Simulation summary

Compound & Case & Method & e²qQ/h for ¹¹B [MHz] & Asymmetry of the EFG tensor & Atomic spin population (Voronoi partitioning) [electrons] & net s-electron spin within the atom's projector augmented-wave sphere [electrons] & p contribution to the site's PAW-sphere spin magnetisation [electrons] \\
\hline
cubic BN & substitutional Ni on the B site, charge -1, spin 1, about Cs symmetry, nucleus: B with 4 N at 1.49 to 1.59 Å, 2.56 Å from the atom with the most spin & HSE06 hybrid DFT & -0.63 & 0.50 & 0.006 & 0.002 & 0.003 \\